* amorphous SiO2 with 4.1 OH per nm², reaction O-[C2H6ClSi]* + MoO2Cl2 → O-MoOCl2(O[C2H6ClSi])* at a full inhibitor layer of dichlorodimethylsilane (bound by SiMe2Cl2 + H* → SiC2H6Cl* + HCl; 2.8 per nm²), 1.45 nm² cell, gas at 10 Pa: transition-state theory on HSE06-D3(BJ)//r2SCAN+rVV10 (remark: not checked against measurements; one patch of a glass that a learned potential made; the product can fall back, so it assumes a further step that takes 1 s; the slab has a lower form; with estimated vibrations) log10 of the net rate per site in s⁻¹, ignoring competing reactions (250 °C) -12.4, log10 of the net rate per site in s⁻¹, ignoring competing reactions (400 °C) -10.8, log10 of the net rate per site in s⁻¹, ignoring competing reactions (550 °C) -11.3
* bare (110) face of tungsten, reaction [CH3S]* + HfCl4 → Cl* + [CH3S]HfCl3 at a full inhibitor layer of methanethiol (bound by MeSH → CH3S* + ½ H2; 8.1 per nm²), 1.48 nm² cell, gas at 10 Pa: transition-state theory on optB88-vdW//r2SCAN+rVV10 (remark: not checked against measurements; from a constrained structure, not a true saddle; the final products' energy is unknown; with estimated vibrations) log10 of the net rate per site in s⁻¹, ignoring competing reactions (150 °C) -20.0, log10 of the net rate per site in s⁻¹, ignoring competing reactions (250 °C) -16.5, log10 of the net rate per site in s⁻¹, ignoring competing reactions (350 °C) -14.0
* amorphous Al2O3 surface bearing 7.2 OH groups per nm², reaction InMe3 → InMe2* + Me* (InMe3 = trimethylindium), 1.11 nm² cell, gas at 10 Pa: transition-state theory on optB88-vdW//r2SCAN+rVV10 (remark: r2SCAN+rVV10 missed its lab check on sticking probabilities; includes a surface proton's move; one patch of a glass that a learned potential made; the product can fall back, so it assumes a further step that takes 1 s; the slab has a lower form; with estimated vibrations) log10 of the net rate per site in s⁻¹, ignoring competing reactions (150 °C) 0.1, log10 of the net rate per site in s⁻¹, ignoring competing reactions (250 °C) -2.8, log10 of the net rate per site in s⁻¹, ignoring competing reactions (350 °C) -4.8, log10 of the net rate per site in s⁻¹, ignoring competing reactions (450 °C) -6.2
* bare (0001) face of ruthenium, reaction Ta(NMe2)5 → C10H29N5Ta* + H* (by C-H scission; Ta(NMe2)5 = pentakis(dimethylamido)tantalum), 1.01 nm² cell, gas at 10 Pa: transition-state theory on optB88-vdW//r2SCAN+rVV10 (remark: r2SCAN+rVV10 missed its lab check on sticking probabilities; with estimated vibrations) log10 of the net rate per site in s⁻¹, ignoring competing reactions (150 °C) 4.1, log10 of the net rate per site in s⁻¹, ignoring competing reactions (250 °C) 4.1, log10 of the net rate per site in s⁻¹, ignoring competing reactions (350 °C) 4.0, log10 of the net rate per site in s⁻¹, ignoring competing reactions (450 °C) 3.7
* NH2/NH-terminated amorphous Si3N4 (4.3 NH2/nm², 4.3 NH/nm²), reaction Ru(tmm)(CO)3 → Ru(tmm)(CO)2* + CO (Ru(tmm)(CO)3 = tricarbonyl(trimethylenemethane)ruthenium) at a full inhibitor layer of 2,2,6,6-tetramethyl-3,5-heptanedione (enol) (bound by Hthd + NH2* → C11H19O2* + NH3; 1.7 per nm²), 1.16 nm² cell, gas at 10 Pa: transition-state theory on r2SCAN+rVV10 (remark: not checked against measurements; from a constrained structure, not a true saddle; its edge-sharing tetrahedra may be unusually reactive; one patch of a glass that a learned potential made; the final products' energy is unknown; the slab has a lower form; with estimated vibrations) log10 of the net rate per site in s⁻¹, ignoring competing reactions (150 °C) -55.7, log10 of the net rate per site in s⁻¹, ignoring competing reactions (250 °C) -45.1, log10 of the net rate per site in s⁻¹, ignoring competing reactions (350 °C) -37.8
* amorphous HfO2 with 6.7 OH per nm², reaction [I]* + Hf(NMe2)4 → NMe2* + [I]Hf(NMe2)3 (Hf(NMe2)4 = tetrakis(dimethylamido)hafnium) at a full inhibitor layer of iodoethane (bound by EtI → C2H5* + I*; 1.7 per nm²), 1.19 nm² cell, gas at 10 Pa: transition-state theory on r2SCAN+rVV10 (remark: not checked against measurements; crowded by its periodic images; from a constrained structure, not a true saddle; one patch of a glass that a learned potential made; other bonds change too; the adsorbed product is only the whole precursor, with a bridging ligand; the constraint may raise the top; with estimated vibrations) log10 of the net rate per site in s⁻¹, ignoring competing reactions (150 °C) -5.1, log10 of the net rate per site in s⁻¹, ignoring competing reactions (250 °C) -5.6, log10 of the net rate per site in s⁻¹, ignoring competing reactions (350 °C) -6.0
* bare (110) face of molybdenum, reaction Mo(NMe2)4 → C8H23MoN4* + H* (by C-H scission; Mo(NMe2)4 = tetrakis(dimethylamido)molybdenum) at a full inhibitor layer of acetylacetone (enol) (bound by Hacac → C5H7O2* + ½ H2; 3.3 per nm²), less one molecule per cell,, 1.54 nm² cell, gas at 10 Pa: transition-state theory on rev-vdW-DF2//r2SCAN+rVV10 (remark: not checked against measurements; an unconfirmed saddle; assumes that the H is carried off; with estimated vibrations) log10 of the net rate per site in s⁻¹, ignoring competing reactions (150 °C) -6.6, log10 of the net rate per site in s⁻¹, ignoring competing reactions (250 °C) -6.4, log10 of the net rate per site in s⁻¹, ignoring competing reactions (350 °C) -6.2
* native oxide of molybdenum, modeled as amorphous MoO3 with 4.1 OH per nm², reaction O-H* + HfCpCl3 → O-HfCl3* + CpH (HfCpCl3 = trichloro(cyclopentadienyl)hafnium), 1.46 nm² cell, gas at 10 Pa: transition-state theory on rev-vdW-DF2//r2SCAN+rVV10 (remark: this method missed its lab check on sticking probabilities; one patch of a glass that a learned potential made; with estimated vibrations) log10 of the net rate per site in s⁻¹, ignoring competing reactions (150 °C) -7.5, log10 of the net rate per site in s⁻¹, ignoring competing reactions (250 °C) -6.5, log10 of the net rate per site in s⁻¹, ignoring competing reactions (350 °C) -5.7, log10 of the net rate per site in s⁻¹, ignoring competing reactions (450 °C) -5.2
* amorphous Ta2O5 surface bearing 4.7 OH groups per nm², reaction HfCpCl3 → Hf(C5H5)Cl2* + Cl* (HfCpCl3 = trichloro(cyclopentadienyl)hafnium), 1.27 nm² cell, gas at 10 Pa: transition-state theory on ωB97M-V//r2SCAN+rVV10 (remark: r2SCAN+rVV10 missed its lab check on sticking probabilities; includes a surface proton's move; one patch of a glass that a learned potential made; the product can fall back, so it assumes a further step that takes 1 s; the saddle may be that of another motion; the slab has a lower form) log10 of the net rate per site in s⁻¹, ignoring competing reactions (150 °C) -2.0, log10 of the net rate per site in s⁻¹, ignoring competing reactions (250 °C) -1.5, log10 of the net rate per site in s⁻¹, ignoring competing reactions (350 °C) -1.2, log10 of the net rate per site in s⁻¹, ignoring competing reactions (450 °C) -2.1
* wurtzite CoO(0001) with 5.7 bridging OH per nm² (a model of cobalt's native oxide), reaction [C6H5N]H* + HfCl4 → [C6H5N]HfCl3* + HCl at a full inhibitor layer of aniline (bound by aniline + OH* → C6H6N* + H2O; 3.6 per nm²), 1.40 nm² cell, gas at 10 Pa: transition-state theory on r2SCAN+rVV10 (remark: not checked against measurements; from a constrained structure, not a true saddle; other bonds change too; the products lie above the transition state; with estimated vibrations) log10 of the net rate per site in s⁻¹, ignoring competing reactions (150 °C) -31.0, log10 of the net rate per site in s⁻¹, ignoring competing reactions (250 °C) -22.0, log10 of the net rate per site in s⁻¹, ignoring competing reactions (350 °C) -16.0
* bare (111) face of copper, reaction Ru(EtCp)2 → C14H17Ru* + H* (by C-H scission; Ru(EtCp)2 = bis(ethylcyclopentadienyl)ruthenium), 0.88 nm² cell, gas at 10 Pa: transition-state theory on r2SCAN+rVV10 (remark: this method missed its lab check on sticking probabilities; assumes that the H is carried off; crowded by its periodic images; with estimated vibrations) log10 of the net rate per site in s⁻¹, ignoring competing reactions (150 °C) 1.4, log10 of the net rate per site in s⁻¹, ignoring competing reactions (250 °C) 1.3, log10 of the net rate per site in s⁻¹, ignoring competing reactions (350 °C) 1.0, log10 of the net rate per site in s⁻¹, ignoring competing reactions (450 °C) 0.9
* amorphous TiO2 surface bearing 4.1 OH groups per nm², reaction HfCp(OMe)3 → Hf(C5H5)(OMe)2* + OMe* (HfCp(OMe)3 = (cyclopentadienyl)trimethoxohafnium), 1.46 nm² cell, gas at 10 Pa: transition-state theory on ωB97M-V//r2SCAN+rVV10 (remark: r2SCAN+rVV10 missed its lab check on sticking probabilities; one patch of a glass that a learned potential made; the product can fall back, so it assumes a further step that takes 1 s; the saddle may be that of another motion; with estimated vibrations) log10 of the net rate per site in s⁻¹, ignoring competing reactions (150 °C) -5.7, log10 of the net rate per site in s⁻¹, ignoring competing reactions (250 °C) -4.4, log10 of the net rate per site in s⁻¹, ignoring competing reactions (350 °C) -5.1, log10 of the net rate per site in s⁻¹, ignoring competing reactions (450 °C) -7.0